ordered In$_{0.5}$Ga$_{0.5}$AlO$_3$ (No. 146)
functional: GGA-PBEsol
formation energy: -2.43 eV per atom

Ru$_2$Pt (No. 71)
functional: GGA-PBE
formation energy: 0.01 eV per atom

RuNiSi4 (P4/mmm)
functional: PW91
remark: doubtful: it includes the strain energy of another functional's geometry
formation energy: -0.30 eV per atom

ordered WGe$_{0.4}$Si$_{1.6}$ (No. 12)
functional: SevenNet-0 (machine-learned potential)
formation energy: -0.33 eV per atom